A Ga atom (neighbours O at 1.80, 1.82 and 1.90 Å; nearest metal Ga at 2.95 Å; 1.76 Å from the defect) with the most spin in its sphere at an O vacancy (charge +1; the missing O was bonded to 2 Ga and 1 Zn; nearest metals Ga at 1.8 Å, Ga at 1.8 Å, Zn at 2.2 Å, Ga at 3.2 Å and In at 3.4 Å) in amorphous InGaZnO4 of low density (5.24 g/cm³) was studied in LAK on r2SCAN geometries (remark: a learned potential made the glass; this form is never the stable one in HSE06), where its s-projected atomic spin population (PAW sphere) equals 0.044 electrons, its p contribution to the atom's net spin in its projector augmented-wave (PAW) sphere equals 0.063 electrons and its l = 2 spin population in the atom's PAW augmentation sphere equals 0.015 electrons.